DFT results

| Crystal | Space group | Case | Theory | Remark | Isotropic ²⁷Al HFCC [MHz] | b(²⁷Al) = (A$_∥$ − A$_{iso}$)/2 [MHz] |
|---|---|---|---|---|---|---|
| α-Al2O3 | R-3c | Cl on O's site next to Zn on Al's site, charge +1, spin 1/2, about C1 symmetry, nucleus: Al with 6 O at 1.85 to 1.96 Å, 1.96 Å from the atom with the most spin | PBEsol on HSE06 geometries | the isotropic part lacks core polarization | -12.5 | 0.68 |